First-principles data

cubic Cr4Os2B [Fd-3m] by DFT (PBE) => formation energy 0.17 eV/atom
trigonal Co5Ni3SiGe3 [P3m1], at 12 GPa by DFT (PBEsol) => volume 10.5 A^3/atom
orthorhombic ordered Hf0.25Zr0.25Ti0.5O2 [Pmm2] by MACE-MPA-0+D3(BJ) (machine-learned potential) => volume 13.0 A^3/atom
cubic potassium manganese fluoride, +2% biaxial strain in the (001) plane by BLYP => magnetic moment 0.00 μB per atom
SnSSe, 2D form, +2% biaxial strain in its plane by PET-OMat-S (machine-learned potential) => strain energy 7.534 meV/atom, mean normal membrane stress (tension positive) 1.392 N/m
tetragonal Ti2CO2 [I4/mmm] by r2SCAN meta-GGA => density of states N(E) averaged over approximately EF ± 0.2 eV 0.082 states/eV per atom
TiSi2O6 [C2], -1% biaxial strain in the (100) plane by rigid-ion Morse (force field) => volume 14.1 A^3/atom
monoclinic ordered Mg0.25Zn0.75O [Cm], +1.2% biaxial strain in the (100) plane by rigid-ion Morse (force field) => strain energy 1.639 meV/atom, average in-plane stress (tensile positive) 1.801 GPa
Ba3O2Se [P-3m1] by SevenNet-0 (machine-learned potential) => lowest optical phonon frequency at Γ (imaginary shown as negative) 45.06 cm-1
PHF2 [P212121], +1% biaxial strain in the (001) plane by rev-vdW-DF2 (remark: doubtful) => orientationally averaged effective hole mass (harmonic average) 1.666 m0
monoclinic Co3Al5 [Pm], -2% biaxial strain in the (001) plane by DFT (PBEsol) => a-axis length 4.188 Å, lattice constant b 2.709 Å, lattice parameter c 8.898 Å, crystallographic density Dx 5.277 g/cm3, mean distance to the closest neighbouring atom 2.413 Å, minimum distance from Al to its nearest neighbors 2.369 Å
rhombohedral TaVGe2 [R-3m] by DFT (PBE) (remark: not the ground state) => magnetic moment 0.24 μB per atom
rhombohedral NaInSe2 [R-3m], +1.2% uniaxial strain along [1-100] by PET-OMat-S+D3(BJ) (machine-learned potential) => lowest optical phonon frequency at Γ (imaginary shown as negative) 93.16 cm-1
CoPt2Ni [Pmmm] by DFT (PBEsol) => density of states N(E) averaged over approximately EF ± 0.2 eV 1.117 states/eV per atom, Fermi velocity averaged over the Fermi surface 3.258 10⁵ m/s, spin polarisation near the Fermi level -53.51 %, highest spin moment of any atom 1.996 μB
tetragonal Co2PtSi6 [I4/mmm] by SevenNet-0 (machine-learned potential) => volume 13.9 A^3/atom
monoclinic ordered In0.5Ga0.5S [Pm] by PBE+D3(BJ) (remark: without LO-TO splitting) => highest optical phonon frequency at Γ 339 cm-1
trigonal TiPt3S6Se2 [P3m1], -2.4% biaxial strain in the (0001) plane by PBE+D3(BJ) => perpendicular strain ε⊥ along the (0001) normal 4.199 %
trigonal AlB2P3 [P3m1], +1% uniaxial strain along [0001] by DFT (PBE) => strain energy 1.316 meV/atom, uniaxial stress σ (positive in tension) 2.937 GPa
cubic SrCo2 [Fd-3m], on the lattice of SrRh2 by PET-OMat-S (machine-learned potential) (remark: without LO-TO splitting) => highest optical phonon frequency at Γ 166 cm-1
trigonal SrGeMoO6 [P312], -1.5% biaxial strain in the (11-20) plane by DFT (PBE) => a-axis length 5.111 Å, lattice parameter c 5.324 Å, crystallographic density Dx 4.790 g/cm3, mean distance to the closest neighbouring atom 1.982 Å, minimum distance from Mo to its nearest neighbors 1.914 Å, largest Mo–ligand distance in the first coordination shell 1.944 Å
orthorhombic Y3In4AlN8 [C222], +1.5% uniaxial strain along [100] by DFT (PBEsol) => strain energy 1.955 meV/atom, uniaxial stress σ (positive in tension) 3.367 GPa
tetragonal SrPbTi2O6 [P4/mmm], -1.2% biaxial strain in the (001) plane by DFT (PBE) => volume 12.2 A^3/atom
GeSiC2 [R3m], -1% biaxial strain in the (11-20) plane by DFT (PBEsol) => perpendicular strain ε⊥ along the (11-20) normal 0.354 %
tetragonal CaPbHfTiO6 [P-421m] by DFT (PBE) => formation energy -2.83 eV/atom